First-principles data

| Compound | Symmetry | System | Method | Result |
|---|---|---|---|---|
| ordered Ba$_{0.5}$Sr$_{0.5}$Ti$_{0.5}$Zr$_{0.5}$O$_{3}$ | #47 | on the lattice of BaSrHfZrO6 | DFT (PBEsol) | nearest-neighbor distance averaged over all atoms 2.210 Å; average distance from the Ti site to its 6 nearest neighbors 2.029 Å |
| AuAgPd$_{2}$In$_{2}$ | #187 | on the lattice of AuAgCu2In2 | DFT (PBE) | nearest-neighbor distance averaged over all atoms 2.747 Å; average distance from the Pd site to its 14 nearest neighbors 3.029 Å |